ScZrZn2 intermetallic (space group P4/mmm), (110) face, 4.6 Å film by PET-OMAD-S (machine-learned potential) → surface energy 1.60 J/m2
Cu4Ni intermetallic (space group I4/m) by EAM (force field) → shear modulus (Hill average) 58.16 GPa, Young's modulus (Hill average) 152.5 GPa, elastic constant C11 196.7 GPa, elastic constant C12 93.10 GPa, elastic constant C13 113.4 GPa, elastic constant C33 176.1 GPa
(11-20) Al5P3AsSb surface (space group R3m), 8.0 Å film by PBEsol → computed smallest direct gap 1.081 eV
Cu2Sb-type MnAlGe, substitutional antimony impurity at the germanium site, 1 in 8 by r²SCAN → density of states within about 0.4 eV of the Fermi level 0.353 states/eV per atom, spin polarisation near the Fermi level 21.03 %, net spin moment of the cell 20.23 μB, largest spin moment on one atom 2.978 μB
magnesium cadmium selenide (Mg3CdSe4) (space group P-43m), substitutional phosphorus impurity at the selenium site, 1 in 16 by HSE06 → computed widest gap near the Fermi level 2.422 eV
Co3Ni3Cu intermetallic (space group P6_3/m), (0001) face, 10.0 Å film by PBEsol+DMFT → largest lasting moment of a d shell in the paramagnet 1.395 μB, largest instantaneous moment of a d shell 1.790 μB, mass enhancement of the quasiparticles 3.067
Co2Ni7PtPd2 intermetallic (space group I4mm) by r²SCAN → volume 11.8 Å³/atom
Fe3Co (space group P4/nmm), (100) surface, 4.2 Å film by r²SCAN → work function 3.70 eV
Hf3MoS4Te2Se2 (space group Cm) by PET-MAD-S 1.6 (machine-learned potential) → shear modulus (Hill average) 22.05 GPa, Young's modulus (Hill average) 56.31 GPa, highest zone-centre vibration of the computed cell 341.4 cm⁻¹, energy of mixing from Hf2S2TeSe and Mo2S2TeSe in the Imm2 structure 110.8 meV/atom, Poisson's ratio (Hill average) 0.277, longitudinal speed of sound in a polycrystal 3.284 km/s
HfVO4 (space group P2/c) by r2SCAN+D3(BJ)-ATM → largest spin moment on one atom 0.826 μB
Sr4SiGe3 (space group Pmm2), Ga substituting for Ge (site 1 of 3), 1 in 12 by PET-OMat-S (machine-learned potential) → substitution energy 0.34 eV
Al2NP (space group P3m1), neutral N vacancy (site 1 of 2), 32-atom cell, from the pure elements by r2SCAN+D3(BJ) → formation energy 5.04 eV